Simulation summary

formula; symmetry; functional; result
Li4La3Ge4; Immm; r2SCAN meta-GGA; "plasma frequency 2.45 eV; rms Fermi velocity 4.12 ×10⁵ m/s; resistivity times mean free path 35.7 ×10⁻¹⁶ Ω m²; lowest plasma frequency 1.79 eV; highest plasma frequency 3.07 eV; resistivity times mean free path along best axis 23.2 ×10⁻¹⁶ Ω m²"
Sc2Ni2Ga; Immm; r2SCAN meta-GGA; "plasma frequency 4.06 eV; rms Fermi velocity 4.19 ×10⁵ m/s; resistivity times mean free path 13.4 ×10⁻¹⁶ Ω m²; lowest plasma frequency 2.30 eV; highest plasma frequency 5.30 eV; resistivity times mean free path along best axis 9.16 ×10⁻¹⁶ Ω m²"
Pd4Cu2B; C2/m; r2SCAN meta-GGA; "plasma frequency 5.75 eV; rms Fermi velocity 7.21 ×10⁵ m/s; resistivity times mean free path 11.4 ×10⁻¹⁶ Ω m²; lowest plasma frequency 5.58 eV; highest plasma frequency 5.95 eV; resistivity times mean free path along best axis 11.1 ×10⁻¹⁶ Ω m²"
AlTeS2; R-3m; r2SCAN meta-GGA; "plasma frequency 4.18 eV; rms Fermi velocity 7.25 ×10⁵ m/s; resistivity times mean free path 22.1 ×10⁻¹⁶ Ω m²; lowest plasma frequency 1.25 eV; highest plasma frequency 5.04 eV; resistivity times mean free path along best axis 15.6 ×10⁻¹⁶ Ω m²"
HfZr5Al3; P63/mcm; r2SCAN meta-GGA; "plasma frequency 3.56 eV; rms Fermi velocity 3.55 ×10⁵ m/s; resistivity times mean free path 14.4 ×10⁻¹⁶ Ω m²; lowest plasma frequency 3.06 eV; highest plasma frequency 4.39 eV; resistivity times mean free path along best axis 9.82 ×10⁻¹⁶ Ω m²"
CuRuI6; C2/m; r²SCAN+U+rVV10; "plasma frequency 1.36 eV; rms Fermi velocity 1.81 ×10⁵ m/s; resistivity times mean free path 52.7 ×10⁻¹⁶ Ω m²; lowest plasma frequency 0.94 eV; highest plasma frequency 1.87 eV; resistivity times mean free path along best axis 29.8 ×10⁻¹⁶ Ω m²"
Mo3MnB4; Pm; r2SCAN meta-GGA; "plasma frequency 2.60 eV; rms Fermi velocity 2.72 ×10⁵ m/s; resistivity times mean free path 21.2 ×10⁻¹⁶ Ω m²; lowest plasma frequency 2.34 eV; highest plasma frequency 2.87 eV; resistivity times mean free path along best axis 17.7 ×10⁻¹⁶ Ω m²"
Rh3H8; Pm-3m; r2SCAN meta-GGA; "plasma frequency 3.83 eV; rms Fermi velocity 3.65 ×10⁵ m/s; resistivity times mean free path 13.5 ×10⁻¹⁶ Ω m²"
FeRh4AgGa2; P4/mmm; r2SCAN meta-GGA; "plasma frequency 4.54 eV; rms Fermi velocity 5.74 ×10⁵ m/s; resistivity times mean free path 16.4 ×10⁻¹⁶ Ω m²; lowest plasma frequency 4.23 eV; highest plasma frequency 4.70 eV; resistivity times mean free path along best axis 15.6 ×10⁻¹⁶ Ω m²"
UIrB3; P63/mmc; r2SCAN meta-GGA; "plasma frequency 3.02 eV; rms Fermi velocity 2.70 ×10⁵ m/s; resistivity times mean free path 17.6 ×10⁻¹⁶ Ω m²; lowest plasma frequency 2.85 eV; highest plasma frequency 3.11 eV; resistivity times mean free path along best axis 17.0 ×10⁻¹⁶ Ω m²"
Nb4C2SbAs; P-6m2; r2SCAN meta-GGA; "plasma frequency 4.53 eV; rms Fermi velocity 4.97 ×10⁵ m/s; resistivity times mean free path 13.5 ×10⁻¹⁶ Ω m²; lowest plasma frequency 4.45 eV; highest plasma frequency 4.70 eV; resistivity times mean free path along best axis 13.1 ×10⁻¹⁶ Ω m²"
Ni5CuSi3; P63/mcm; r2SCAN meta-GGA; "plasma frequency 4.87 eV; rms Fermi velocity 4.89 ×10⁵ m/s; resistivity times mean free path 11.0 ×10⁻¹⁶ Ω m²; lowest plasma frequency 4.62 eV; highest plasma frequency 4.99 eV; resistivity times mean free path along best axis 10.1 ×10⁻¹⁶ Ω m²"